Task: estimate the rev-vdW-DF2 result for the reaction RuCp(CO)* → Ru(Cp)* + CO* on Ru(0001) (remark: this method puts whole depositions too far uphill).
Answer: ΔE of reaction with adsorbates at infinite separation -0.03 eV